First-principles data

* tetragonal PbBi₂Te₄ [No. 119]: DFT (PBE) V/N 37.0 Å3/atom
* monoclinic AgBiCl₄ [No. 12]: PBE+D3(BJ) average distance from the Ag site to its 6 nearest neighbors 2.792 Å